First-principles data

intermetallic Ti$_{2}$Rh in Cmcm, #63, (001)-oriented surface, 6.5 Å film / r²SCAN+D3(BJ)-ATM / average DOS within approximately ±0.2 eV of the Fermi level 1.287 states/eV per atom
intermetallic Sc$_{3}$NiZn$_{2}$ in P4/mmm, #123, (110)-oriented surface, 9.1 Å film / DFT-r2SCAN / average DOS within approximately ±0.2 eV of the Fermi level 0.791 states/eV per atom
intermetallic TaIr$_{5}$ in Cmmm, #65, (010)-oriented surface, 17.4 Å film / DFT-PBEsol / average DOS within approximately ±0.2 eV of the Fermi level 0.810 states/eV per atom
Ba2PdGa2 in C2/m, (001) surface, 10.6 Å film / DFT-HSE06 / average DOS within approximately ±0.2 eV of the Fermi level 0.627 states/eV per atom
Mn2B in I4/mcm, (100) surface, 10.0 Å film / optB86b-vdW (remark: doubtful) / average DOS within approximately ±0.2 eV of the Fermi level 0.874 states/eV per atom / spin polarization around the Fermi energy -13.58 % / largest local magnetic moment (spin contribution) 2.704 Bohr magnetons
Sc$_{3}$BiTe$_{2}$ (scandium bismuth telluride) in Immm, #71, (001)-oriented surface, 12.4 Å film / DFT-PBEsol / average DOS within approximately ±0.2 eV of the Fermi level 0.779 states/eV per atom
Heusler MnPd$_{2}$In, (110)-oriented surface, 6.7 Å film / DFT-PBEsol / average DOS within approximately ±0.2 eV of the Fermi level 0.604 states/eV per atom / largest local magnetic moment (spin contribution) 4.145 Bohr magnetons
intermetallic Ti$_{2}$NbAl$_{9}$ in Immm, #71, (001)-oriented surface, 17.2 Å film / r²SCAN+rVV10+SOC / average DOS within approximately ±0.2 eV of the Fermi level 0.446 states/eV per atom